First-principles data

With PBE, we obtain for VP2O7 (P21, monoclinic) (+1.2% equibiaxial strain in (100)) a net magnetization of 0.10 μ_B/atom. With PBEsol, we obtain for Fe2Ni (P-3m1, trigonal) (+0.75% equibiaxial strain in (10-10)) a net magnetization of 1.89 μ_B/atom.